Calculated properties

tetragonal AuAg3 in I4/mmm; PBEsol+SOC; density of states within about 0.2 eV of the Fermi level 0.276 states/eV per atom; mean Fermi velocity 12.36 10⁵ m/s
tetragonal TiCo3Ga4 in P4/mmm, on the lattice of MnCo3Ga4; DFT-LDA (remark: doubtful: a control may not isolate what it is meant to, or may not be quite as described); density of states within about 0.2 eV of the Fermi level 0.649 states/eV per atom
trigonal W3S2Se4 in P3m1, on the lattice of Pt3S2Se4; rVV10; density of states within about 0.2 eV of the Fermi level 0.674 states/eV per atom
Sb2AsS2 in C2/m; DFT-LDA; density of states within about 0.2 eV of the Fermi level 0.034 states/eV per atom